DFT results

## titanium hafnium vanadium oxide (Ti₂HfVO₈) (Pm)
PBE results
remark: doubtful: the gap is so narrow that the bands may be inverted
directionally averaged hole effective mass (harmonic mean): 4.886 mₑ

## InAl3O6 (R3), neutral O interstitial, 40-atom cell
PBE results
maximum atomic displacement in the host lattice: 0.660 Å